With r2SCAN+D3(BJ)+SOC, we obtain for a neutral sulfur monovacancy (V_S) in trigonal HfZrCS (P-3m1, #164) (32-site supercell, all Δμ = 0 relative to the elemental phases) a formation energy of 4.83 eV.